{"compound": "double perovskite Cs2NaScCl6", "space_group": "Fm-3m", "method": "HSE06", "calculated direct gap Eg^dir [eV]": 5.54, "calculated Eg^SOC [eV]": 5.51}
{"compound": "monoclinic Ac1 Be1 Ce1 N3", "space_group": "P2₁/m", "method": "HSE06", "calculated direct gap Eg^dir [eV]": 1.72, "calculated Eg^SOC [eV]": 1.55, "calculated min. direct gap (incl. SOC) [eV]": 1.71}